First-principles data

ZnInGaO₄ [R3m], Au incorporated on the Zn sublattice (AuZn), ordered model, q = +1, n_def = 1×10²⁰ cm⁻³, T = 300 K, BTE-RTA without phonon-carrier scattering / r2SCAN + T-matrix and Boltzmann transport (remark: this method missed its lab check on dopants that give free carriers; the defect's scattering is probably a little low; the real, disordered material conducts heat much less well) / phonon mean free path at 50% cumulative thermal conductivity: 220 nm